## TiI4 on clean C54-TiSi2(001), coverage 0.64 per nm², intact
r2SCAN+rVV10 results
remark: partly dissociated, with a bond stretched by over 18%; the thin slab distorts; the surface is metastable, as it has a lower form
substrate deformation energy E<sub>def</sub>,sub: 0.43 eV
E<sub>def</sub>(adsorbate): 3.51 eV
interaction energy of adsorbate and substrate frozen in their adsorbed geometries: -9.34 eV
dispersion component of the adsorption energy from the nonlocal correlation functional: -0.86 eV
change in zero-point energy upon adsorption: 0.01 eV
highest adsorbate harmonic frequency: 417 cm-1

## 0.5 ML O(3-fold hollow)/Mo(110)-(2×1), C atom (bonded to 3 H and N; one of 3 alike) of intact adsorbed NMe3, coverage 0.89 per nm²
r2SCAN on r2SCAN+rVV10 geometries results
ground-state partial charge on C from Bader analysis: 0.29 e
QTAIM charge of C in the presence of the core hole, including the hole's charge: -0.80 e
increase in the adsorbate's Bader electron population with the core hole (an overestimate of the charge transfer): 0.28
CLS_max − CLS_min for C 1s over like atoms (initial state): 0.34 eV

## α-cristobalite SiO<sub>2</sub>(101) with 4.9 Q³ silanols/nm², Zr atom (in C9H17N2O3Zr; bonded to 2 N and 5 C, and to O of the surface) of the adsorbed product of the step O-Zr(C5H5)(NMe2)2* + O3 → O-Zr(C5H5)(NMe2)(NMeCH2-OOOH)* (earlier: ZrCp(NMe2)3 binds at O-H and loses NMe2 as HNMe2), coverage 0.61 per nm²
HSE06 ΔSCF on r2SCAN+rVV10 geometries results
remark: not checked against measurements; the product may have lower forms; less sure for a transition metal in a compound
core-level Zr 3d5/2 binding-energy shift (relative to Zr bonded to 3 N and 5 C in gaseous ZrCp(NMe2)3): 1.37 eV

## diamond cubic Si (space group Fd-3m), Al on Si's site next to Au on Si's site, charge -1, spin 1/2, about Cs symmetry, nucleus: Si with 4 Si at 2.36 Å, 3.82 Å from the atom with the most spin, mean of 2 alike
DD-PBE0 on HSE06 geometries results
∫(ρ↑ − ρ↓) dV over the atom's Voronoi cell: 0.031 electrons

## bare Ru(0001), tetrakis(tert-butoxo)hafnium adsorbed on a full inhibitor layer of ethanol (bound by EtOH → C2H5O* + ½ H2; 5.7 per nm²), less one molecule per cell,, 1.57 nm² cell, gas at 10 Pa
transition-state theory on optB88-vdW//r2SCAN+rVV10 results
remark: not checked against measurements; with estimated vibrations
log10 θ<sub>mol</sub>,eq (fractional, non-reactive) at 250 °C: -6.6

## gaseous TeO, name: tellurium monoxide
binary-encounter-Bethe (BEB) theory on Hartree-Fock orbitals with an ωB97M-V threshold results
remark: not checked against measurements
electron-impact TICS at 10 eV: 0.127 Å²
electron-impact TICS at 12 eV: 0.623 Å²
electron-impact TICS at 15 eV: 1.51 Å²
electron-impact TICS at 20 eV: 2.88 Å²
electron-impact TICS at 30 eV: 4.65 Å²
electron-impact TICS at 50 eV: 5.91 Å²

## Ta-doped polar orthorhombic (Pca2_1) HfO<sub>2</sub> with Ta on 12.5% of the cation sites and compensating vacancies on 3.12% of the cation sites, stress-free, one quasi-random Hf27Ta4O64 cell
r2SCAN+rVV10 results
mean Born dynamical charge of Ta: 6.34 e
mean Born dynamical charge of Hf: 5.23 e
mean Born dynamical charge of O: -2.60 e

## amorphous InGaZnO4, In atom (bonded to 5 O; to 6 O without the defect; 2.47 Å from the defect) at an O vacancy holding one H (charge -1; as H on metal; the missing O was bonded to 3 In and 1 Zn; nearest metals Zn at 1.6 Å, In at 2.0 Å, In at 2.3 Å, In at 2.5 Å and Ga at 3.6 Å)
r²SCAN results
remark: not checked against measurements; a learned potential made the glass; metals trap two of the electrons, and in HSE06 such forms are almost never as stable as charge +1; without the cell's charged background, about 0.2 eV higher per unit of positive charge; with the core hole its sign may differ
initial-state In 1s core-level binding energy shift relative to the In average in the defect-free film: -0.01 eV
defect-induced initial-state shift in the In 1s binding energy of the same atom: 0.11 eV

## the aqueous conversion of [VO(C2HO4)(OH)(H2O)2]⁺ (distorted octahedral, singlet, ligand bound by 2 carboxyl O, protonated at carboxyl O) to [VO2(C2H2O4)(H2O)3]⁺ (octahedral, singlet, ligand bound by 1 carboxyl O, protonated at carboxyl O ×2), balanced by liquid water; ligand, in any protonation state: oxalate
LC-ωPBE-D3(BJ)/SMD//B3LYP-D4 with no outer waters results
remark: not checked against measurements
Gibbs energy change under standard-state conditions at 25 °C: 4.8 kJ/mol

## Mg-Hf co-doped wurtzite Al<sub>0.67</sub>Sc<sub>0.33</sub>N with 4.17% Mg and 4.17% Hf on the cation sites, stress-free, one quasi-random Al28Sc16Hf2Mg2N48 cell
r2SCAN+rVV10 results
mean q<sub>B</sub>(Al): 2.49 e
mean q<sub>B</sub>(Sc): 1.88 e
mean q<sub>B</sub>(Hf): 2.32 e
mean q<sub>B</sub>(Mg): 1.69 e
mean q<sub>B</sub>(N): -2.25 e

## thermal ALD of Ir on Ir(111) using IrCl3 and (CH3)3CNH2, doses: 10 Pa for 2 s then 100 Pa for 10 s, with 5 s purges
a mean-field microkinetic model on RPBE//rev-vdW-DF2 (worse than guessing on published processes) results
remark: this model missed its lab check; unlimited, CVD-like growth from an endless supply of gas
net Ir loading per cycle at T = 200 °C: 0.38 atoms/nm²
net Ir loading per cycle at T = 300 °C: 20 atoms/nm²
net Ir loading per cycle at T = 400 °C: 930 atoms/nm²

## a-GaZnO (Ga:Zn = 5:1), O atom (of those within 4 Å) whose 1s level changes most at an O vacancy (charge 0)
HSE06 ΔSCF on r2SCAN geometries results
remark: not checked against measurements; a learned potential made the glass
mean shift in O 1s core-electron binding energy (ΔCEBE) across 7 sites, measured from the oxygen average in the defect-free film: -0.64 eV
minimum ΔE<sub>B</sub>(O 1s) over 7 sites, referenced to the mean for O in the defect-free film: -1.43 eV
O 1s BE shift vs. the defect-free film's O mean (highest of 7 sites): -0.06 eV
1σ scatter in ΔE<sub>B</sub>(O 1s) over 7 sites: 0.55 eV